Zn3Ca2Sr2(0001) surface [R-3m, rhombohedral] (thickness t = 8.8 Å) was studied in LDA, where its calculated band gap E_g equals 0.00 eV. Within r2SCAN, a neutral missing Te atom (site 2 of 2) in GaY8Sb3Te4 [R-3m, rhombohedral] (32-atom simulation cell, with respect to the elemental phases) is found to have a formation enthalpy of 4.30 eV. IrPTe(010) surface [Pca21, orthorhombic] (thickness t = 18.2 Å) was studied in HSE06, where its calculated band gap E_g equals 1.27 eV. Ge substituting for Bi in a sheet of SiBiTe3 (site fraction 1/6) was studied in HSE06, where its valence band maximum below the vacuum level equals 5.45 eV. Within r2SCAN, Si substituting for S in stannite Cu2CdSnS4 [I-42m] (1 in 16) (remark: doubtful: the k-mesh, or the interpolation on it, may be too coarse) is found to have a mean dopant-site bond length (CN = 4) of 2.426 angstrom. Within r2SCAN, a film with its surfaces parallel to the (311) planes of NiSi2 (t ≈ 15 Å, outermost Si atoms replaced with Sn) is found to have an average DOS within approximately ±0.2 eV of the Fermi level of 0.179 states/eV per atom. VGaO4 [C2/m, monoclinic] was studied in PBEsol, where its directionally averaged hole effective mass (harmonic mean) equals 2.182 m_e, its Hill shear modulus equals 61.30 GPa, its E_Hill equals 163.0 GPa, its isotropic Poisson ratio (VRH) equals 0.329 and its longitudinal sound velocity v_l (polycrystalline) equals 7.301 km/s. Within r²SCAN+rVV10, W substituting for Cr (site 1 of 2) in Cr3C2 [Cmcm] (1 in 18) is found to have a substitution energy E_sub of 0.69 eV. Within BLYP, Pt substituting for Ir (site 1 of 3) in InIr4Ca2Ge3 [C222, orthorhombic] (site fraction 1/12) is found to have an average DOS within approximately ±0.4 eV of the Fermi level of 0.446 states/eV per atom. Within r2SCAN, a neutral Co vacancy in FeCoSn4 [I422] (24-atom cell) is found to have an average DOS within approximately ±0.4 eV of the Fermi level of 0.487 states/eV per atom, a spin polarisation in the vicinity of the Fermi level of -20.20 %, a net spin magnetic moment per cell of 11.37 Bohr magnetons and a largest single-site spin moment (m_max) of 2.619 Bohr magnetons. AlCuCoRu [F-43m, cubic] was studied in PBEsol+DMFT, where its maximum PM-phase persistent d-shell moment equals 0.621 Bohr magnetons and its largest instantaneous d-shell magnetic moment equals 1.513 Bohr magnetons. ordered Cs0.5Rb0.5LaO2 [P-6m2, hexagonal] was studied in PBEsol, where its directionally averaged hole effective mass (harmonic mean) equals 1.546 m_e, its Hill shear modulus equals 31.50 GPa, its E_Hill equals 82.34 GPa, its single-crystal elastic constant C11 equals 153.8 GPa and its single-crystal elastic constant C12 equals 59.00 GPa.